Crystal	Symmetry	System	Theory	Remark	Result
cubic Mo₃Al	Pm3̄n	Arᵢ defect, energetically preferred site, Ar with 3 Mo and 2 Al neighbors	r2SCAN	-	Ar Bader charge -0.62 e; volume of the Ar atom's Bader basin 13.1 Å3
N on Si's site near the interface of pseudomorphic Si0.75Ge0.25 on Si(001)	-	Si side of interface 1, d = 7.2 Å	TASK	one site in one model; the same calculation in HSE06 missed its lab check	Et − Ev (0/-1), Si₀.₇₅Ge₀.₂₅ 0.53 eV
an extra La atom in amorphous ZrSiO4	-	Fermi level at mid-gap	r2SCAN	not checked against measurements; a learned potential made the glass	energetically favoured charge state 3 e
HfO₂/Ge(001)	-	O atom (bonded to 1 Ge at 1.75 Å and 1 Hf at 2.10 Å with an angle of 155°; 3.2 Å from the defect's centre; 0.6 Å into the amorphous HfO2 from the interface) at a Ge dangling bond (backed by three Ge) with added F (charge 0; 0.1 Å into the amorphous HfO2 from the interface) in a stack	HSE06	one small model of the interface; includes a wider rearrangement of the stack; atoms move off their sites	q_IAO(O) in the ground state -0.82 e